{"compound": "B + B system (two neutral atoms in free space)", "system": "lowest-lying electronic state obtained", "method": "scalar-relativistic r2SCAN", "excitation energy from the lowest to the next electron configuration found at 0.9 Å [eV]": 0.58, "excitation energy from the lowest to the next electron configuration found at 1 Å [eV]": 0.06, "excitation energy from the lowest to the next electron configuration found at 1.1 Å [eV]": 0.74}
{"compound": "free pair of neutral iodine and cesium atoms", "system": "lowest-lying electronic state obtained", "method": "scalar-relativistic r2SCAN", "excitation energy from the lowest to the next electron configuration found at 1.2 Å [eV]": 0.59, "excitation energy from the lowest to the next electron configuration found at 1.3 Å [eV]": 0.54, "excitation energy from the lowest to the next electron configuration found at 1.4 Å [eV]": 0.05, "excitation energy from the lowest to the next electron configuration found at 1.5 Å [eV]": 0.44, "excitation energy from the lowest to the next electron configuration found at 1.6 Å [eV]": 0.55, "excitation energy from the lowest to the next electron configuration found at 2 Å [eV]": 0.90}
{"compound": "an isolated pair of neutral Ta and W atoms", "system": "lowest electronic state found", "method": "scalar-relativistic r2SCAN", "excitation energy from the lowest to the next electron configuration found at 1.8 Å [eV]": 0.55, "excitation energy from the lowest to the next electron configuration found at 2 Å [eV]": 0.15}
{"compound": "free pair of neutral xenon and hafnium atoms", "system": "lowest-lying electronic state obtained", "method": "scalar-relativistic r2SCAN", "excitation energy from the lowest to the next electron configuration found at 1.5 Å [eV]": 0.41, "excitation energy from the lowest to the next electron configuration found at 1.6 Å [eV]": 0.35, "excitation energy from the lowest to the next electron configuration found at 1.8 Å [eV]": 0.07, "excitation energy from the lowest to the next electron configuration found at 2 Å [eV]": 0.05, "excitation energy from the lowest to the next electron configuration found at 2.2 Å [eV]": 0.04, "excitation energy from the lowest to the next electron configuration found at 2.6 Å [eV]": 0.05}